Task: estimate the HSE06 result for rhombohedral Au$_3$GeSr$_2$ [R$\bar{3}$m, #166] (ε$_{biax}$ = +1.5% in the (0001) plane).
Answer: theoretical band gap 0.00 eV